Q: What does r2SCAN+rVV10 give for a free-standing (100) slab of polar orthorhombic (Pca21) HfO2 with 2 cation layers (P ∥ c, 2 × (O → 2 F) per face, 25 Å² cell) (remark: not checked against measurements)?
A: The surface excess stress parallel to the cell edge of length 5.01 Å (positive values indicate tension) is 0.46 N/m, the tension-positive surface stress at right angles to the cell's 5.01 Å side is -0.46 N/m and the absolute off-diagonal component of the surface stress tensor, with one axis along the 5.01 Å cell edge is 0.59 N/m.